LAK on r²SCAN geometries run on a-InGaZnO (In:Ga:Zn = 3:1:1), hydroxyl's H at interstitial H (charge -1; with two electrons trapped on metals) (remark: such values missed their lab check, which had only other elements; a learned potential made the glass; most sites may ionize in a larger cell; some sites aren't minima in HSE06; most sites include a lasting rearrangement of the glass; most sites are probably less stable than at charge +1) finished: ²H C_Q magnitude (mean of 33 sites) = 0.239 MHz, ²H nuclear quadrupole coupling constant C_Q (absolute value, minimum over 33 sites) = 0.127 MHz, ²H C_Q magnitude (max. of 33 sites) = 0.302 MHz, 1σ scatter of absolute ²H C_Q values over 33 sites = 0.044 MHz, magnitude of the ²H quadrupole coupling constant C_Q (e²qQ/h), mean of 9 sites whose O bonds to 2 In = 0.258 MHz, mean magnitude of the ²H quadrupolar coupling constant C_Q over the 10 sites whose O is bonded to 2 In and 1 Zn = 0.241 MHz
LAK on r²SCAN geometries run on a-InGaZnO (In:Ga:Zn = 5:1:3), hydroxyl's H at an O vacancy holding two H (charge +2) (remark: such values missed their lab check, which had only other elements; a learned potential made the glass; some sites include a lasting rearrangement of the glass) finished: ²H C_Q magnitude (mean of 6 sites) = 0.216 MHz, ²H nuclear quadrupole coupling constant C_Q (absolute value, minimum over 6 sites) = 0.139 MHz, ²H C_Q magnitude (max. of 6 sites) = 0.275 MHz, 1σ scatter of absolute ²H C_Q values over 6 sites = 0.046 MHz, magnitude of the ²H quadrupole coupling constant C_Q (e²qQ/h), mean of 3 sites whose O bonds to 3 In = 0.203 MHz, mean magnitude of the ²H quadrupolar coupling constant C_Q over the 3 sites whose O is bonded to 1 In and 2 Zn = 0.229 MHz
r2SCAN meta-GGA run on amorphous In2O3, H on metal at an O vacancy holding one H (charge -1; with two electrons trapped on metals) (remark: such values missed their lab check, which had only other elements; a learned potential made the glass; most sites may ionize in a larger cell; some sites aren't minima in HSE06; some sites include a lasting rearrangement of the glass; most sites are probably less stable than at charge +1) finished: ²H C_Q magnitude (mean of 9 sites) = 0.046 MHz, ²H nuclear quadrupole coupling constant C_Q (absolute value, minimum over 9 sites) = 0.035 MHz, ²H C_Q magnitude (max. of 9 sites) = 0.063 MHz, 1σ scatter of absolute ²H C_Q values over 9 sites = 0.010 MHz, mean ²H abs(C_Q), 4 sites bonded to 1 In = 0.050 MHz, mean ²H abs(C_Q), 4 sites bonded to 2 In = 0.044 MHz
HSE06 on r²SCAN geometries run on a-InGaZnO (In:Ga:Zn = 4:1:1), H on metal at an O vacancy holding one H (charge -1; with two electrons trapped on metals) (remark: such values missed their lab check, which had only other elements; a learned potential made the glass; most sites may ionize in a larger cell; some sites aren't minima in HSE06; some sites include a lasting rearrangement of the glass; most sites are probably less stable than at charge +1) finished: mean ²H abs(C_Q), 4 sites bonded to 3 In = 0.042 MHz, mean magnitude of the nuclear quadrupole coupling constant C_Q of ²H over the 3 sites bonded to 1 In and 1 Ga = 0.082 MHz, mean magnitude of the nuclear quadrupole coupling constant C_Q of ²H over the 4 sites bonded to 1 In and 1 Zn = 0.068 MHz
HSE06 on r²SCAN geometries run on a-InGaZnO (In:Ga:Zn = 1:1:4), H on metal at an O vacancy holding two H (charge 0) (remark: such values missed their lab check, which had only other elements; a learned potential made the glass; some sites include a lasting rearrangement of the glass) finished: ²H C_Q magnitude (mean of 12 sites) = 0.062 MHz, ²H nuclear quadrupole coupling constant C_Q (absolute value, minimum over 12 sites) = 0.046 MHz, ²H C_Q magnitude (max. of 12 sites) = 0.092 MHz, 1σ scatter of absolute ²H C_Q values over 12 sites = 0.013 MHz
r2SCAN meta-GGA run on In-Zn-O in the amorphous phase (In:Zn at. ratio 2:1), H on metal at interstitial H (charge -1) (remark: such values missed their lab check, which had only other elements; a learned potential made the glass; some sites may ionize in a larger cell; some sites aren't minima in HSE06; some sites include a lasting rearrangement of the glass; most sites probably have a lower form) finished: mean ²H abs(C_Q), 4 sites bonded to 2 Zn = 0.057 MHz
r2SCAN meta-GGA run on a-InGaZnO (In:Ga:Zn = 2:1:3), H on metal at an O vacancy holding two H (charge 0) (remark: such values missed their lab check, which had only other elements; a learned potential made the glass) finished: mean ²H abs(C_Q), 4 sites bonded to 2 Zn = 0.065 MHz
r2SCAN meta-GGA run on amorphous In-Ga-Zn oxide (In:Ga:Zn = 4:2:3), H on metal at an O vacancy holding one H (charge -1; with two electrons trapped on metals) (remark: such values missed their lab check, which had only other elements; a learned potential made the glass; most sites may ionize in a larger cell; some sites include a lasting rearrangement of the glass; most sites are probably less stable than at charge +1) finished: mean magnitude of the nuclear quadrupole coupling constant C_Q of ²H over the 3 sites bonded to 1 In and 1 Zn = 0.065 MHz
HSE06 on r²SCAN geometries run on a-InGaZnO (In:Ga:Zn = 1:3:6), hydroxyl's H at interstitial H (charge +1) (remark: such values missed their lab check, which had only other elements; a learned potential made the glass; some sites aren't minima in HSE06; some sites include a lasting rearrangement of the glass) finished: ²H C_Q magnitude (mean of 31 sites) = 0.228 MHz, ²H nuclear quadrupole coupling constant C_Q (absolute value, minimum over 31 sites) = 0.136 MHz, ²H C_Q magnitude (max. of 31 sites) = 0.308 MHz, 1σ scatter of absolute ²H C_Q values over 31 sites = 0.052 MHz, mean magnitude of the ²H quadrupolar coupling constant C_Q over the 7 sites whose O is bonded to 1 Ga and 1 Zn = 0.232 MHz, mean magnitude of the ²H quadrupolar coupling constant C_Q over the 3 sites whose O is bonded to 1 Ga and 2 Zn = 0.252 MHz
HSE06 on r²SCAN geometries run on In-Ga-O in the amorphous phase (In:Ga at. ratio 1:2), hydroxyl's H at interstitial H (charge -1; with two electrons trapped on metals) (remark: such values missed their lab check, which had only other elements; a learned potential made the glass; some sites may ionize in a larger cell; some sites aren't minima in HSE06; most sites include a lasting rearrangement of the glass; most sites are probably less stable than at charge +1) finished: ²H C_Q magnitude (mean of 33 sites) = 0.235 MHz, ²H nuclear quadrupole coupling constant C_Q (absolute value, minimum over 33 sites) = 0.058 MHz, ²H C_Q magnitude (max. of 33 sites) = 0.295 MHz, 1σ scatter of absolute ²H C_Q values over 33 sites = 0.048 MHz, magnitude of the ²H quadrupole coupling constant C_Q (e²qQ/h), mean of 6 sites whose O bonds to 2 Ga = 0.208 MHz, magnitude of the ²H quadrupole coupling constant C_Q (e²qQ/h), mean of 4 sites whose O bonds to 2 In = 0.250 MHz